Within r2SCAN+U fit to orders, hexagonal KVCl3 (potassium vanadium chloride) [P6_3/mmc] is found to have a Weiss constant from a fit to ordered spin states of -535 K.
Within r2SCAN+rVV10 fit to orders, NaFe2VS4 [Cm] (transition: Néel) is found to have a Weiss constant from a fit to ordered spin states of -292 K, a width of the magnon spectrum from mapping the energies of magnetic orders onto a spin model of 64 meV and a magnon velocity from energy mapping of 18.7 km s⁻¹.
Within r2SCAN+U fit to orders, rhombohedral Ra2MnCl6 (radium manganese chloride) [R-3] (transition: Néel) is found to have a Weiss constant from a fit to ordered spin states of -6 K.
trigonal RbCrCl3 (rubidium chromium chloride) [P3_121] (transition: Curie) was studied in r2SCAN+U fit to orders, where its Weiss constant from a fit to ordered spin states equals 458 K, its width of the magnon spectrum from mapping the energies of magnetic orders onto a spin model equals 109 meV and its spin-wave stiffness D from energy mapping equals 227 meV Å².
Within PBE+U fit to orders, KCoFe3O7 [P3] (transition: Néel) is found to have a Weiss constant from a fit to ordered spin states of -1896 K.
monoclinic CoF3 (cobalt trifluoride) [C2/c] was studied in r2SCAN+U fit to orders, where its Weiss constant from a fit to ordered spin states equals -565 K and its Néel temperature in the mean-field approximation from a fit to the energies of magnetic configurations equals 523 K.
Na2Ni3O6 [C2/m] (transition: Néel) was studied in r2SCAN+U fit to orders, where its Weiss constant from a fit to ordered spin states equals -14 K, its width of the magnon spectrum from mapping the energies of magnetic orders onto a spin model equals 22 meV and its magnon velocity from energy mapping equals 4.7 km s⁻¹.
Within r2SCAN+U fit to orders, rhombohedral TiVO3 (titanium vanadium oxide) [R3c] (transition: Néel) is found to have a Weiss constant from a fit to ordered spin states of -238 K, a width of the magnon spectrum from mapping the energies of magnetic orders onto a spin model of 43 meV and a magnon velocity from energy mapping of 13.9 km s⁻¹.
rhombohedral FeCrO3 (iron chromium oxide) [R-3] (transition: Curie) was studied in r2SCAN+rVV10 fit to orders, where its Weiss constant from a fit to ordered spin states equals -944 K, its width of the magnon spectrum from mapping the energies of magnetic orders onto a spin model equals 149 meV and its spin-wave stiffness D from energy mapping equals 475 meV Å².
hexagonal perovskite rubidium cobalt trichloride was studied in r2SCAN+U fit to orders, where its Weiss constant from a fit to ordered spin states equals -31 K.
CdFeF6 [C2] (transition: Curie) was studied in r2SCAN+U fit to orders, where its Weiss constant from a fit to ordered spin states equals 36 K, its width of the magnon spectrum from mapping the energies of magnetic orders onto a spin model equals 6 meV and its spin-wave stiffness D from energy mapping equals 26 meV Å².
trigonal Mg3NiMn2O6 (magnesium nickel manganese oxide) [P-3m1] (transition: Néel) was studied in r2SCAN+U fit to orders, where its Weiss constant from a fit to ordered spin states equals -320 K.
Within r2SCAN+U fit to orders, CoF2 [P-3m1] (transition: Curie) is found to have a Weiss constant from a fit to ordered spin states of -29 K, a width of the magnon spectrum from mapping the energies of magnetic orders onto a spin model of 15 meV and a spin-wave stiffness D from energy mapping of 44 meV Å². In experiments on CoF2 (P42/mnm), the Curie-Weiss temperature is -53 K.
cubic MnO (manganese(II) oxide) [Pa-3] (transition: Néel) was studied in r2SCAN+U fit to orders, where its Weiss constant from a fit to ordered spin states equals -1004 K, its width of the magnon spectrum from mapping the energies of magnetic orders onto a spin model equals 72 meV and its magnon velocity from energy mapping equals 21.3 km s⁻¹. Experiment gives MnO (fcc, Fm-3m) a Curie-Weiss temperature of -610 K.
monoclinic LiCo2FeS4 (lithium cobalt iron sulfide) [C2] (transition: Néel) was studied in r2SCAN fit to orders, where its Weiss constant from a fit to ordered spin states equals -1761 K.
PbMnF6 [R-3] (transition: Néel) was studied in r2SCAN+U fit to orders, where its Weiss constant from a fit to ordered spin states equals -220 K.
NaVP2S6 [P2/c] (transition: Néel) was studied in r2SCAN fit to orders, where its Weiss constant from a fit to ordered spin states equals -356 K.
orthorhombic CrMoO4 (chromium molybdenum oxide) [Cmmm] (transition: Curie) was studied in PBE+U fit to orders, where its Weiss constant from a fit to ordered spin states equals 194 K, its width of the magnon spectrum from mapping the energies of magnetic orders onto a spin model equals 202 meV and its spin-wave stiffness D from energy mapping equals 159 meV Å².
cubic Tl2HgPdF6 (thallium mercury palladium fluoride) [Fm-3m] (transition: Néel) was studied in r2SCAN fit to orders, where its Weiss constant from a fit to ordered spin states equals -407 K, its width of the magnon spectrum from mapping the energies of magnetic orders onto a spin model equals 77 meV and its magnon velocity from energy mapping equals 51.3 km s⁻¹.
Within r2SCAN+U fit to orders, rhombohedral LiMoO2 (lithium molybdenum oxide) [R-3m] (transition: Néel) is found to have a Weiss constant from a fit to ordered spin states of -1732 K.
Within r2SCAN+U fit to orders, β-CsCoO2 (transition: Néel) is found to have a Weiss constant from a fit to ordered spin states of -837 K, a width of the magnon spectrum from mapping the energies of magnetic orders onto a spin model of 154 meV and a magnon velocity from energy mapping of 55.4 km s⁻¹.
CoMn2F6 [C2/m] (transition: Curie) was studied in r2SCAN+U fit to orders, where its Weiss constant from a fit to ordered spin states equals -63 K.
Within r2SCAN+U+rVV10 fit to orders, pyrolusite (manganese dioxide) (transition: Néel) is found to have a Weiss constant from a fit to ordered spin states of -189 K. Experiment gives it a Curie-Weiss temperature of -783 K (β (rutile), single crystal, Curie-Weiss fit above the Néel temperature, magnetic susceptibility).
Within r2SCAN+U fit to orders, monoclinic CoMn3O4 (cobalt manganese oxide) [Pm] (transition: Curie) is found to have a Weiss constant from a fit to ordered spin states of -831 K.